Q: What does RPBE//rev-vdW-DF2 give for Rh(CH₂CHCH₂)(CO)₂* → Rh(CH₂CHCH)(CO)₂* + H* on Rh(111) precovered with 2.0 CH₂CHCH₂/nm² (slab cell with a surface area of 1.01 nm²)?
A: The energy barrier for the surface reaction from the adsorbed initial state is 1.11 eV, the transition-state level on the energy profile, with the gas-phase reactant as zero is -0.11 eV and the transition-state energy relative to that on the clean surface, both referenced to the gas phase is 0.31 eV.

Q: What does RPBE//r2SCAN+rVV10 give for the reaction NH3(g) → N(surface) + 3/2 H2(g) on Al(100) surface carrying 0.8 adsorbed nitrogen atoms per nm², with no termination before adsorption (1.27 nm² slab cell) (remark: r2SCAN+rVV10 missed its lab check; a rebuilt layer, which a real surface needn't reach)?
A: The mean reaction energy between zero coverage and this coverage is 0.34 eV.

Q: What does DD-r2SCAN give for Mg on the Si site neighboring Hf on the Si site (Mg_Si–Hf_Si) in alpha-quartz silicon(IV) oxide (most stable geometry for each charge state) (remark: the pair may not be bound; depends on the cell's size; not checked against measurements)?
A: The pressure dependence of the (-1/-2) level above E_V, d(E_T − E_V)/dP is 34 meV/GPa and the d(E_C − E_T)/dp, -1/-2 level is 95 meV/GPa.

Q: What does optB86b-vdW on r2SCAN geometries give for Zn migration by the vacancy mechanism in Ta2AlC in P63/mmc (on Al's site, paired with a vacancy of Al) (remark: the same calculation in r2SCAN missed its lab check)?
A: The activation energy of diffusion at a fixed vacancy concentration is 0.71 eV.

Task: estimate the RPBE//rev-vdW-DF2 result for the reaction Ir(Me-amd)(CO)2* → Ir(CO)2* + Me-amd* on Ir(111) precovered with 1.9 Me-amd per nm² (1.61 nm² cell, Me-amd: N,N'-dimethylacetamidinate) (remark: DFT didn't follow the whole path; the reactant is unbound in this method, so this means little; the top lies below the separated reactants or products).
Answer: energy barrier for the surface reaction from the adsorbed initial state -0.06 eV

Task: estimate the transition-state theory on r2SCAN+rVV10 result for a single Co adatom on the Mo(110) surface alloy with 25 at.% Pt in the outermost layer (remark: not checked against measurements; functionals disagree on its spin; the added element's arrangement is assumed).
Answer: site-to-site jump frequency per path along the easiest direction at 25 °C 59 s⁻¹, site-to-site jump frequency per path along the easiest direction at 100 °C 9600 s⁻¹, site-to-site jump frequency per path along the easiest direction at 250 °C 3.2e+06 s⁻¹ and site-to-site jump frequency per path along the easiest direction at 400 °C 7.9e+07 s⁻¹

Q: What does PBEsol on HSE06 geometries give for Ta on the Al site (Ta_Al) in α-aluminum(III) oxide in No. 167 (charge -1, spin 3/2, about C3 symmetry, nucleus: Al with 6 O at 1.84 to 2.01 Å, 3.51 Å from the atom with the most spin, mean of 3 alike)?
A: The aluminum-27 nuclear quadrupole coupling eQV_zz/h is -6.61 MHz and the Voronoi spin population of the atom is 0.006 electrons.

Task: estimate the r2SCAN+rVV10 result for a free-standing (110) film of 6 cation layers cut from non-polar orthorhombic (Pbcn) ZrO2 (indexed on a 5.0 × 5.6 × 5.2 Å cell, bare, held to its symmetry) (remark: the same calculation in HSE06 missed its lab check; the Pbcn crystal isn't quite a minimum; keeps its phase only while its symmetry is held; the k-mesh can miss a band edge).
Answer: ionisation energy from the bulk band edge (mean of both faces) 6.57 eV

Task: estimate the LDA result for Ruddlesden-Popper-type Ba₅Zr₄O₁₃ (zero stress, C2/c, ideal RP cell axes a ≤ b, monodomain, 0 K, clamped) (remark: its symmetry isn't settled).
Answer: avg. static dielectric constant κ 41.9, static dielectric tensor component ε_aa 47.3, static dielectric constant along b 47.3 and static dielectric constant along c 31.2

Task: estimate the PBEsol ΔSCF on r2SCAN+rVV10 geometries result for a Cl atom (in BCl; bonded to B) of reacted BCl3 (split into BCl (on Ta) and 2 × Cl (on Ta)) on Ta(110) (clean surface) (0.81 nm⁻² coverage) (remark: not checked against measurements; other products may be lower).
Answer: Cl 2p3/2 BE shift (after adding the work function of the surface without adsorbates, reference: Cl attached to B in BCl₃ vapor) -3.42 eV

Task: estimate the r2SCAN result for an O atom (bonded to 1 In, 1 Ga and 1 Zn; 3.03 Å from the defect) at an O vacancy with one H 2.3 Å away (charge -1; as H on metal; the missing O was bonded to 3 In and 1 Ga; the metals nearest to the vacant site are Ga at 1.8 Å, In at 2.1 Å, In at 2.3 Å, In at 2.7 Å and Zn at 3.0 Å) in a-In–Ga–Zn–O with cation ratio In:Ga:Zn = 3:1:2 (remark: not checked against measurements; a learned potential made the glass; the structure isn't a minimum in HSE06; it may ionize in a larger cell; metals trap two of the electrons, and in HSE06 such forms are almost never as stable as charge +1; without the cell's charged background, about 0.2 eV higher per unit of positive charge; with the core hole its sign may differ).
Answer: O 1s BE shift (initial state only) vs. mean O BE of the defect-free film -0.17 eV and initial-state oxygen 1s core-electron binding energy minus that of the same atom without the defect -0.06 eV

Task: estimate the r2SCAN+rVV10 with HSE06 band edges result for Pt at an interstitial site (Ptᵢ) in α-diarsenic triselenide (remark: a lower state may be missing; spin-orbit coupling matters here, and is left out; less sure for a partly filled d or f shell).
Answer: (2+/0) thermodynamic transition level above the valence band edge 0.79 eV, (2+/0) thermodynamic transition level below the conduction band edge 1.21 eV, (0/2−) thermodynamic transition level above the valence band edge 1.62 eV and (0/2−) thermodynamic transition level below the conduction band edge 0.38 eV